Crystal	Symmetry	System	Method	Remark	Transverse ordinary magnetoresistance Δρ/ρ_0 (three-axis mean, B × mean free path = 100 T·nm) [%]	Transverse ordinary magnetoresistance Δρ/ρ_0 (three-axis mean, B × mean free path = 1000 T·nm) [%]	Orbital Δρ_∥/ρ_0 averaged over three axes at Bℓ = 100 T·nm [%]	Orbital Δρ_∥/ρ_0 averaged over three axes at Bℓ = 1000 T·nm [%]
AlB2-type ZrB₂	P6/mmm	r²SCAN geometry	LAK + Boltzmann transport with a constant mean free path	not checked against measurements	1.9	75	1.6	42
Mg₃Ni₂Ga	Fd3̄m	r²SCAN geometry	LAK + Boltzmann transport with a constant mean free path	not checked against measurements	6.5	92	4.0	38
Mo₂Ni₆P₃	Pmmn	after r2SCAN structural relaxation, unit cell with a < c < b	r2SCAN + Boltzmann transport with a constant mean free path	not checked against measurements	2.7	57	1.2	21
Li₂BaSi	Pmmn	after r2SCAN structural relaxation, unit cell with a < c < b	HSE06 + Boltzmann transport with a constant mean free path	not checked against measurements; its Fermi surface is small, so slight doping could change this greatly	2.5	130	0.13	0.94
C40 HfSn₂	-	r²SCAN geometry	HSE06 + Boltzmann transport with a constant mean free path	not checked against measurements	1.1	43	0.72	20
LaRh₃	P6₃/mmc	r²SCAN geometry	HSE06 + Boltzmann transport with a constant mean free path	not checked against measurements	4.7	78	1.7	18
La2InSi2	Pbam	r2SCAN structure, axes c < a < b	LAK + Boltzmann transport with a constant mean free path	not checked against measurements	2.5	47	1.2	20
Lu₂Pd₂In	P4/mbm	r²SCAN geometry	r2SCAN with spin–orbit coupling + Boltzmann transport with a constant mean free path	not checked against measurements	4.4	74	0.79	9.5